crystal; space group; system; method; theoretical width of the largest electronic gap close to EF [eV]; theoretical HOMO-LUMO gap [eV]; lab value
PbO; I4/m; Bi substituting for Pb, 1 in 12; HSE; 1.846; 0.000; undoped PbO (phase not stated): band gap = 1.9 eV (298 K)
WAlO4; C2/m; Sb(Al) center, 1 out of 8; r²SCAN; 0.643; 0.260; -